Computed values

| compound | symmetry | system | theory | remark | substitution energy [eV] |
|---|---|---|---|---|---|
| β-MoB2 | R-3m | Pb substituting for Mo, 1 in 8 | PET-OMat-S (machine-learned potential) | - | 7.52 |
| cesium scandium sulfide CsScS$_2$ | R3m | N-for-S substitution (site 2 of 2), 1/14 substitution | DFT-PBEsol | - | 3.25 |
| Ca-Pd-Zn compound CaPd$_2$Zn$_2$ | P4/mbm | Pt-for-Pd substitution, 1/12 substitution | r2SCAN+SOC | doubtful: it includes the strain energy of another functional's geometry | -0.42 |
| zirconium copper gallium germanide ZrCuGaGe | P4/nmm | Zn-for-Cu substitution, 1/8 substitution | r2SCAN+SOC | doubtful: it includes the strain energy of another functional's geometry | -0.02 |
| chromium carbide Cr$_{23}$C$_6$ | Fm-3m | Mn-for-Cr substitution (3-fold site), 1/23 substitution | DFT (LDA) | doubtful: it includes the strain energy of another functional's geometry | -0.13 |
| orthorhombic CaZrO$_3$ | Pnma | C-for-O substitution (3-fold site), 1/24 substitution | MACE-MPA-0 (machine-learned potential) | - | 8.00 |
| Mn3Al4 | I4/mmm | Cu substituting for Mn (8-fold site), 1 in 15 | PET-OMat-S (machine-learned potential) | - | 0.65 |
| Heusler TiCu$_2$Al | - | Zn-for-Ti substitution, 1/8 substitution | DFT-HSE06 | - | 0.92 |